First-principles data

When interstitial Li in amorphous GeSe (charge +1 e, most stable site in each amorphous cell, cell-averaged) is calculated with r2SCAN (remark: this method missed its lab check; a learned potential made the glass), the dNN of Li is 2.62 angstrom.